WPtCu (P-6m2)
functional: optB88-vdW
density of electronic states g(E) within roughly 0.2 eV on either side of the Fermi level: 0.429 states/eV per atom
average electron speed at the Fermi level: 5.250 10⁵ m/s
direction-averaged ωp: 5.234 eV
basal-plane Drude plasma energy ħω_p: 3.998 eV
unscreened plasma frequency along c: 7.086 eV
ρ0λ averaged over transport directions: 11.69 10⁻¹⁶ Ω m²

ordered Ge0.75Sn0.25 (P-4m2)
functional: PET-OMAD-S (machine-learned potential)
enthalpy of formation: 0.04 eV atom⁻¹

Y6Pd2LiAg3 (I4mm)
functional: LDA
remark: doubtful: it includes the strain energy of another functional's geometry
mixing energy relative to Y3PdAg2 and Y3PdLi2 in the P4/mmm structure: -15.11 meV per atom

Hf2Zr2Se5Te3 (Pm)
functional: rVV10
density of electronic states g(E) within roughly 0.4 eV on either side of the Fermi level: 0.224 states/eV per atom
maximum zone-centre phonon frequency ω_max of the modelled cell: 218.1 cm-1